{"formula": "reactant complex of the gas-phase abstraction Sc(Me-amd)3 + CH3 → Sc(CH3NC(CH2)NCH3)(Me-amd)2 + CH4", "case": "doublet; Me-amd: N,N'-dimethylacetamidinate", "xc": "ωB97X-D3(BJ)", "C–H distance (bond broken in the reaction) [Å]": 1.10, "Mayer bond index of the C-H bond that the reaction cleaves": 0.94, "C-H internuclear distance for the bond formed in going from reactants to products [Å]": 3.23, "C-H Mayer bond order (bond formed by the reaction)": 0.00}